First-principles data

crystal, system, method, remark, "ε∞,⊥", electronic dielectric constant along [0001]
"ZnO (wurtzite), Cd content 8.33% of cation sites", "(0001) film at +3% biaxial strain, one quasi-random Zn44Cd4O48 cell", r²SCAN, the same calculation in r2SCAN+rVV10 missed its lab check, 4.59, 4.52